Formula; Case; Functional; Remark; Result
hydroxylated monoclinic HfO2(-111), with 2.3 terminal OH and 2.3 bridging OH per nm²; "surface Hf atom (bonded to 6 O and H; 1.6 Å below the adsorbate-free surface's top heavy atom; one of 2 alike) beside intact adsorbed BH3, coverage 0.76 per nm²"; HSE06 ΔSCF on r2SCAN+rVV10 geometries; "its lab check passed, but had no case like this; less sure for a transition metal in a compound"; core-level Hf 4f7/2 binding-energy shift (relative to the substrate's own line) 0.29 eV
bare alpha-Al₂O₃ (1-102); Hf atom (bonded to 4 Cl, and to 2 O of the surface) of intact adsorbed HfCl4, coverage 0.82 per nm²; PBEsol ΔSCF on r2SCAN+rVV10 geometries; "not checked against measurements; less sure for a transition metal in a compound"; core-level Hf 4f7/2 binding-energy shift (relative to Hf bonded to 4 Cl in gaseous HfCl4) -1.91 eV
pristine titanium (0001) substrate; "Hf atom (in Cl2Hf; bonded to 2 Cl, and to 5 Ti of the surface) of reacted HfCl4 (split into Cl2Hf (on Ti) and 2 × Cl (on Ti)), coverage 0.84 per nm²"; RPBE ΔSCF on r2SCAN+rVV10 geometries; "not checked against measurements; other products may be lower; less sure for a transition metal in a compound"; core-level Hf 4f7/2 binding-energy shift (relative to Hf bonded to 4 Cl in gaseous HfCl4, after adding the adsorbate-free surface's work function) -4.92 eV
4H-SiC slab with a bare (11-20) face; Hf atom (bonded to 4 Cl, and to C of the surface) of intact adsorbed HfCl4, coverage 0.93 per nm²; PBEsol ΔSCF on r2SCAN+rVV10 geometries; "not checked against measurements; less sure, as electrons probably drifted into a level that the hole pulls down; less sure for a transition metal in a compound"; core-level Hf 4f7/2 binding-energy shift (relative to Hf bonded to 4 Cl in gaseous HfCl4) -1.69 eV
(0001)-oriented β-Si₃N₄ with 6.0 F per nm² and 6.0 NH per nm²; Hf atom (bonded to 4 Br, and to F of the surface) of intact adsorbed HfBr4, coverage 0.67 per nm²; HSE06 ΔSCF on r2SCAN+rVV10 geometries; "not checked against measurements; less sure for a transition metal in a compound"; core-level Hf 4f7/2 binding-energy shift (relative to Hf bonded to 4 Br in gaseous HfBr4) -1.00 eV
pristine molybdenum (110) substrate; Hf atom (bonded to 4 O, and to Mo of the surface) of intact adsorbed Hf(OEt)4, coverage 0.65 per nm²; r2SCAN ΔSCF on r2SCAN+rVV10 geometries; "not checked against measurements; less sure for a transition metal in a compound"; "core-level Hf 4f7/2 binding-energy shift (relative to Hf bonded to 4 O in gaseous Hf(OEt)4, after adding the adsorbate-free surface's work function) -1.54 eV; initial-state part of the Hf 4f7/2 shift (relative to Hf bonded to 4 O in gaseous Hf(OEt)4, after adding the adsorbate-free surface's work function) 1.39 eV; final-state (screening) part of the Hf 4f7/2 shift (relative to Hf bonded to 4 O in gaseous Hf(OEt)4, after adding the adsorbate-free surface's work function) -2.93 eV"
(101) facet of SiO₂ in the α-cristobalite phase capped with 4.9 F per nm²; Hf atom (bonded to 4 N, and to F of the surface) of intact adsorbed Hf(NEtMe)4, coverage 0.61 per nm²; HSE06 ΔSCF on r2SCAN+rVV10 geometries; "not checked against measurements; less sure for a transition metal in a compound"; core-level Hf 4f7/2 binding-energy shift (relative to Hf bonded to 4 N in gaseous Hf(NEtMe)4) 1.21 eV
hydroxylated m-ZrO₂(-111) slab with 4.5 bridge-bonded OH per nm² of surface; Hf atom (bonded to 4 O, and to 2 O of the surface) of intact adsorbed Hf(OMe)4, coverage 0.75 per nm²; PBEsol ΔSCF on r2SCAN+rVV10 geometries; "not checked against measurements; a bond of the surface opens; less sure for a transition metal in a compound"; core-level Hf 4f7/2 binding-energy shift (relative to Hf bonded to 4 O in gaseous Hf(OMe)4) -0.62 eV